Computed values

formula & case & theory & remark & result \\
\hline
non-crystalline In-Zn oxide of metal composition In:Zn = 1:1 & O atom (bonded to 3 In at 2.02 to 2.32 Å), defect-free quenched configuration #5 & HSE06 on r2SCAN geometries & such values missed their lab check; a learned potential made the glass & quadrupole coupling C_Q of ¹⁷O 6.34 MHz \\
non-crystalline Ta2O5 & reaction Ta-O + HBr → Ta-Br + H-O of one molecule with one Ta-O bond, one site selected for a low-lying transition state and product, d(Ta–O) = 1.9 Å, ∠Ta–O–Ta = 147°, attacked Ta with 5 O neighbors, leaving O with 2 Ta & r2SCAN+rVV10 & not checked against measurements; a learned potential made the glass; the search is unsure in glasses with a metal & energy of the molecule beside the bond before it reacts (relative to the free gas and the empty glass) 0.37 eV \\